Computed values

| formula | case | method | remark | result |
|---|---|---|---|---|
| single gas-phase pair of neutral S and Ar atoms | lowest electronic state found, classical scattering by the repulsive part of the potential, by centre-of-mass energy | scalar-relativistic r2SCAN | not checked against measurements | transport cross section at 100 eV 3.35 Å²; transport cross section at 300 eV 1.93 Å²; transport cross section at 1000 eV 0.827 Å²; transport cross section at 3000 eV 0.355 Å² |
| single gas-phase pair of neutral S and Pd atoms | lowest electronic state found, classical scattering by the repulsive part of the potential, by centre-of-mass energy | scalar-relativistic CCSD(T) | not checked against measurements | transport cross section at 100 eV 3.66 Å²; transport cross section at 300 eV 2.33 Å²; transport cross section at 1000 eV 1.23 Å²; transport cross section at 3000 eV 0.597 Å² |
| an isolated pair of neutral C and Lu atoms | lowest electronic state found, classical scattering by the repulsive part of the potential, by centre-of-mass energy | scalar-relativistic r2SCAN | not checked against measurements | transport cross section at 100 eV 2.53 Å²; transport cross section at 300 eV 1.54 Å²; transport cross section at 1000 eV 0.766 Å²; transport cross section at 3000 eV 0.359 Å² |
| an isolated pair of neutral Al and Sb atoms | lowest electronic state found, classical scattering by the repulsive part of the potential, by centre-of-mass energy | scalar-relativistic r2SCAN | not checked against measurements; the basis may hold a barely bound electron too tightly | transport cross section at 3000 eV 0.565 Å² |
| single gas-phase pair of neutral Zn and Tc atoms | lowest electronic state found, classical scattering by the repulsive part of the potential, by centre-of-mass energy | scalar-relativistic MP2 | not checked against measurements | transport cross section at 100 eV 4.11 Å²; transport cross section at 300 eV 2.56 Å²; transport cross section at 1000 eV 1.41 Å²; transport cross section at 3000 eV 0.771 Å² |
| single gas-phase pair of neutral Mn and Br atoms | lowest electronic state found, classical scattering by the repulsive part of the potential, by centre-of-mass energy | scalar-relativistic r2SCAN | not checked against measurements | transport cross section at 100 eV 3.85 Å²; transport cross section at 300 eV 2.38 Å²; transport cross section at 1000 eV 1.26 Å²; transport cross section at 3000 eV 0.623 Å² |
| single gas-phase pair of neutral P and Se atoms | lowest electronic state found, classical scattering by the repulsive part of the potential, by centre-of-mass energy | scalar-relativistic r2SCAN | not checked against measurements | transport cross section at 100 eV 3.58 Å²; transport cross section at 300 eV 2.05 Å²; transport cross section at 1000 eV 1.02 Å²; transport cross section at 3000 eV 0.479 Å² |
| single gas-phase pair of neutral Ni and La atoms | lowest electronic state found, classical scattering by the repulsive part of the potential, by centre-of-mass energy | scalar-relativistic PBE0 | not checked against measurements | transport cross section at 100 eV 4.06 Å²; transport cross section at 300 eV 2.69 Å²; transport cross section at 1000 eV 1.55 Å²; transport cross section at 3000 eV 0.829 Å² |